| compound | symmetry | case | theory | result |
|---|---|---|---|---|
| InAl3P3Sb | Pmm2 | +2% uniaxial strain along [001] | PBEsol | strain energy per atom 1.948 meV per atom; axial stress under uniaxial loading (tensile positive) 1.361 GPa |
| C18H8N4O2 | C2/m | at 4 GPa | DSH | calculated band gap 3.03 eV |
| zincblende beryllium selenide | F-43m, cubic | -3% biaxial (111) strain at constant perpendicular cell length | WC | conduction-band effective mass 0.33 mₑ |
| SrAu2GeS4 | I222 | - | PBEsol | formation energy -0.70 eV atom⁻¹ |
| LaPtAsO | P4/nmm, tetragonal | - | RPA@r²SCAN | formation energy -1.91 eV atom⁻¹ |
| Ti5Ru3 | Im-3m, cubic | - | PET-OMat-S (machine-learned potential) | frequency of the lowest Γ-point optical mode (negative values denote imaginary frequencies) 155.1 cm^-1 |
| ScAlCl6 | - | sheet, +3% biaxial strain in its plane | r²SCAN | strain energy per atom 8.704 meV per atom; average in-plane stress (tensile positive) 1.220 N/m |
| ZrAgGa | P63/mmc, hexagonal | - | HISS+SOC | calculated band gap 0.00 eV |
| VRuCoPd | Pmmm, orthorhombic | - | HSE06 | speed of sound (shear waves, polycrystal) 3.834 km s⁻¹; Debye temperature ΘD from the average sound velocity 546.0 K |
| Ga2Al2NAs3 | P-4m2, tetragonal | +0.75% (001) biaxial strain | GAM | median optical excitation energy 4.431 eV |
| Mn4CuTe8 | F-43m, cubic | - | PBEsol | frequency of the lowest Γ-point optical mode (negative values denote imaginary frequencies) 66.39 cm^-1 |
| Ag3HfF7 | Cm | -1.2% uniaxial strain along [100] | HSE06 | calculated band gap 3.44 eV |
| CuGePS | R3m | +3% shear strain between [0001] and [1-100] | HSE06 | strain energy per atom 2.224 meV per atom; shear stress σs 1.246 GPa |
| Rb3NbO4 | I-42m, tetragonal | - | evGW0@r²SCAN | calculated band gap 5.30 eV |
| cubic double perovskite strontium aluminum tantalate | - | uniaxial [110] strain of +2% | TASK | onset energy of strong light absorption (abs. coeff. 10/μm) 5.420 eV; 589 nm reflectivity 10.42 %; refractive index at 589 nm 1.953; k at 589 nm 0.000; refractive index at 193 nm 1.899; k at 193 nm 1.422 |
| BaSrRhGe | R3m, rhombohedral | - | r²SCAN | D(E) averaged from about 0.2 eV below to about 0.2 eV above EF 0.999 states/eV per atom |